Computed values

When an Al₂Y₄La(101̄1) slab (R3̄m) (slab thickness = 13.5 Å) is calculated with HISS, the near-Fermi-level density of states (DOS, window half-width ≈ 0.2 eV) is 0.922 states/eV per atom. When Ir₂SrGe₂ (I4/mmm) is calculated with HISS, the near-Fermi-level density of states (DOS, window half-width ≈ 0.2 eV) is 0.191 states/eV per atom.